DFT results

formula; symmetry; system; method; remark; result
NaBiPb2O6; C2/m; -; MACE-MPA-0 (machine-learned potential); -; cell volume per atom 17.2 A^3/atom
C4H5NO4Te; P-1; -; rVV10; -; theoretical E_g (direct) 1.442 eV
HgAuHf4C2; P-6m2; -; TM; -; E_form -0.74 eV per atom
Al4Co3; I4/mmm; +1.5% biaxial strain in the (001) plane; r2SCAN; doubtful; "element-resolved orbital moment for the most magnetic element 0.044 μB; strain-induced change in total energy 3.508 meV atom⁻¹; average of the two in-plane principal stresses (tension taken as positive) 2.975 GPa"